Computed values

- hexagonal Pd6CuSb2 (space group P-62m, No. 189): PET-OMat-S (machine-learned potential) elastic constant C44 48.53 GPa, isotropic Poisson ratio (VRH) 0.396, polycrystalline longitudinal elastic wave velocity vl 4.008 km/s, isotropic aggregate VS 1.663 km/s, elastic Debye temperature θD 219.6 K
- tetragonal InAg2Sc3 (space group P4/mmm, No. 123): PET-OMat-S (machine-learned potential) elastic constant C44 49.23 GPa, isotropic Poisson ratio (VRH) 0.320, polycrystalline longitudinal elastic wave velocity vl 4.318 km/s, isotropic aggregate VS 2.223 km/s, elastic Debye temperature θD 268.0 K
- MgIrNiIn (space group F-43m): DFT (r2SCAN) elastic constant C44 92.42 GPa, isotropic Poisson ratio (VRH) 0.389
- tetragonal Al3CoCu2 (space group P4/mmm, No. 123): SevenNet-l3i5 (machine-learned potential) (remark: doubtful: it relaxed to a cell whose proportions differ from the given one's by over 8%) elastic constant C44 49.50 GPa, isotropic Poisson ratio (VRH) 0.379, polycrystalline longitudinal elastic wave velocity vl 5.679 km/s, isotropic aggregate VS 2.509 km/s, elastic Debye temperature θD 358.5 K
- trigonal PdCo2Mn (space group P3m1, No. 156): PET-OMat-S (machine-learned potential) elastic constant C44 39.83 GPa, isotropic Poisson ratio (VRH) 0.297, polycrystalline longitudinal elastic wave velocity vl 4.264 km/s, isotropic aggregate VS 2.291 km/s, elastic Debye temperature θD 326.5 K
- hexagonal CuRbSe (space group P6_3/mmc, No. 194): SevenNet-l3i5 (machine-learned potential) elastic constant C44 11.65 GPa, isotropic Poisson ratio (VRH) 0.272, polycrystalline longitudinal elastic wave velocity vl 3.562 km/s, isotropic aggregate VS 1.993 km/s, elastic Debye temperature θD 219.8 K
- tetragonal MnBeO2 (space group I-42d, No. 122), constrained to the BeMgO2 lattice: DFT (r2SCAN) elastic constant C44 110.4 GPa, largest single-site spin moment (m_max) 4.430 Bohr magnetons, isotropic Poisson ratio (VRH) 0.363, polycrystalline longitudinal elastic wave velocity vl 8.201 km/s, isotropic aggregate VS 3.803 km/s, elastic Debye temperature θD 612.3 K
- rhombohedral Cu6Ta7 (space group R-3m, No. 166): PET-OMat-S (machine-learned potential) elastic constant C44 66.72 GPa, isotropic Poisson ratio (VRH) 0.331, polycrystalline longitudinal elastic wave velocity vl 4.438 km/s, isotropic aggregate VS 2.232 km/s, elastic Debye temperature θD 301.1 K
- Cs2MnFeC6N6 (space group Fm-3m): DFT (PBEsol) elastic constant C44 9.27 GPa, largest single-site spin moment (m_max) 0.804 Bohr magnetons, isotropic Poisson ratio (VRH) 0.339, polycrystalline longitudinal elastic wave velocity vl 6.079 km/s, isotropic aggregate VS 3.000 km/s, elastic Debye temperature θD 404.4 K
- cubic InCa (space group Pm-3m, No. 221): hybrid DFT (HSE06) elastic constant C44 38.80 GPa, isotropic Poisson ratio (VRH) 0.227
- tetragonal Ca5Se4Te (space group I4/m, No. 87): PET-OMAD-S+D3(BJ) (machine-learned potential) elastic constant C44 23.14 GPa, isotropic Poisson ratio (VRH) 0.233, polycrystalline longitudinal elastic wave velocity vl 4.771 km/s, isotropic aggregate VS 2.815 km/s, elastic Debye temperature θD 316.6 K
- ZrPd8 (space group I4/mmm): GFN1-xTB (tight binding) elastic constant C44 49.59 GPa, isotropic Poisson ratio (VRH) 0.372, polycrystalline longitudinal elastic wave velocity vl 4.222 km/s, isotropic aggregate VS 1.907 km/s, elastic Debye temperature θD 251.1 K
- Ti2FeIr2PdTl2 (space group P-4m2), on the lattice of Ti2FeIr2PdAl2: DFT (r2SCAN) elastic constant C44 138.1 GPa, largest single-site spin moment (m_max) 1.767 Bohr magnetons
- tetragonal Ga3Hf5 (space group P4/mmm, No. 123): PET-OMat-S (machine-learned potential) (remark: doubtful: it relaxed to a cell whose proportions differ from the given one's by over 8%) elastic constant C44 67.62 GPa, isotropic Poisson ratio (VRH) 0.385, polycrystalline longitudinal elastic wave velocity vl 3.561 km/s, isotropic aggregate VS 1.542 km/s, elastic Debye temperature θD 192.2 K
- rhombohedral PtMo3S4Te4 (space group R3m, No. 160): MACE-MPA-0 (machine-learned potential) elastic constant C44 18.03 GPa, isotropic Poisson ratio (VRH) 0.325, polycrystalline longitudinal elastic wave velocity vl 3.495 km/s, isotropic aggregate VS 1.780 km/s, elastic Debye temperature θD 209.4 K
- tetragonal Al4CuCo3 (space group P4/mmm, No. 123): MACE-MPA-0 (machine-learned potential) elastic constant C44 118.0 GPa, isotropic Poisson ratio (VRH) 0.280, polycrystalline longitudinal elastic wave velocity vl 6.918 km/s, isotropic aggregate VS 3.823 km/s, elastic Debye temperature θD 555.3 K
- tetragonal Al2Ni3Co (space group P4mm, No. 99): MACE-MPA-0 (machine-learned potential) elastic constant C44 124.3 GPa, isotropic Poisson ratio (VRH) 0.332, polycrystalline longitudinal elastic wave velocity vl 5.846 km/s, isotropic aggregate VS 2.932 km/s, elastic Debye temperature θD 432.5 K
- tetragonal AlGaIr4Ni2 (space group P4/mmm, No. 123): MACE-MPA-0 (machine-learned potential) elastic constant C44 121.5 GPa, isotropic Poisson ratio (VRH) 0.385, polycrystalline longitudinal elastic wave velocity vl 4.767 km/s, isotropic aggregate VS 2.063 km/s, elastic Debye temperature θD 292.7 K
- tetragonal Ga2AgLaMg (space group I-4m2, No. 119): PET-MAD-S 1.6 (machine-learned potential) elastic constant C44 40.32 GPa, isotropic Poisson ratio (VRH) 0.319, polycrystalline longitudinal elastic wave velocity vl 4.060 km/s, isotropic aggregate VS 2.095 km/s, elastic Debye temperature θD 251.1 K
- trigonal Co3Pt2 (space group P-3m1, No. 164): EAM (force field) elastic constant C44 25.98 GPa, isotropic Poisson ratio (VRH) 0.427, polycrystalline longitudinal elastic wave velocity vl 4.337 km/s, isotropic aggregate VS 1.544 km/s, elastic Debye temperature θD 218.6 K
- SrIn2S4 (space group I422): PET-MAD-S 1.6 (machine-learned potential) elastic constant C44 15.78 GPa, isotropic Poisson ratio (VRH) 0.267, polycrystalline longitudinal elastic wave velocity vl 3.865 km/s, isotropic aggregate VS 2.179 km/s, elastic Debye temperature θD 242.8 K
- tetragonal Ta2SrO6 (space group P4/mmm, No. 123): MACE-MPA-0 (machine-learned potential) elastic constant C44 54.77 GPa, isotropic Poisson ratio (VRH) 0.302, polycrystalline longitudinal elastic wave velocity vl 6.582 km/s, isotropic aggregate VS 3.503 km/s, elastic Debye temperature θD 482.3 K
- tetragonal LiBSe2 (space group I-42d, No. 122): PET-OMat-S (machine-learned potential) elastic constant C44 37.51 GPa, isotropic Poisson ratio (VRH) 0.291, polycrystalline longitudinal elastic wave velocity vl 4.650 km/s, isotropic aggregate VS 2.524 km/s, elastic Debye temperature θD 319.6 K
- Li2BaSnO4 (space group I-42m): MACE-MPA-0 (machine-learned potential) elastic constant C44 24.69 GPa, isotropic Poisson ratio (VRH) 0.308, polycrystalline longitudinal elastic wave velocity vl 4.715 km/s, isotropic aggregate VS 2.485 km/s, elastic Debye temperature θD 339.1 K
- Hf2CS MAX phase: PET-MAD-S 1.6 (machine-learned potential) elastic constant C44 141.1 GPa, isotropic Poisson ratio (VRH) 0.193, polycrystalline longitudinal elastic wave velocity vl 5.473 km/s, isotropic aggregate VS 3.375 km/s, elastic Debye temperature θD 450.9 K
- tetragonal InV2Hf (space group P4/mmm, No. 123): DFT (r2SCAN) (remark: not the ground state; doubtful) elastic constant C44 88.35 GPa
- MgZrPdCd (space group F-43m): DFT (r2SCAN) elastic constant C44 53.61 GPa, isotropic Poisson ratio (VRH) 0.351, polycrystalline longitudinal elastic wave velocity vl 4.552 km/s, isotropic aggregate VS 2.181 km/s, elastic Debye temperature θD 274.5 K
- Cr2Mn3Al (space group P4/mmm): PET-OMat-S (machine-learned potential) elastic constant C44 104.3 GPa, isotropic Poisson ratio (VRH) 0.235, polycrystalline longitudinal elastic wave velocity vl 6.795 km/s, isotropic aggregate VS 4.001 km/s, elastic Debye temperature θD 585.5 K
- ZrPtPb (space group F-43m): vdW-DF3-opt2 elastic constant C44 59.93 GPa, isotropic Poisson ratio (VRH) 0.315, polycrystalline longitudinal elastic wave velocity vl 4.080 km/s, isotropic aggregate VS 2.118 km/s, elastic Debye temperature θD 250.3 K
- tetragonal NiCo4RhIr2 (space group P4/mmm, No. 123): rVV10 (remark: doubtful) elastic constant C44 147.9 GPa, orbital moment m_orb of the most strongly magnetic element 0.100 Bohr magnetons, isotropic Poisson ratio (VRH) 0.251, polycrystalline longitudinal elastic wave velocity vl 5.087 km/s, isotropic aggregate VS 2.934 km/s, elastic Debye temperature θD 417.6 K
- trigonal In2Au3PdCa2 (space group P3m1, No. 156): MACE-MPA-0 (machine-learned potential) elastic constant C44 24.48 GPa, isotropic Poisson ratio (VRH) 0.320, polycrystalline longitudinal elastic wave velocity vl 3.162 km/s, isotropic aggregate VS 1.626 km/s, elastic Debye temperature θD 191.9 K
- Mg2GeTe4 (space group I-42m), on the lattice of Mg2SiTe4: WC (remark: doubtful: the differences between the cells may be largely numerical noise or rounding) elastic constant C44 15.70 GPa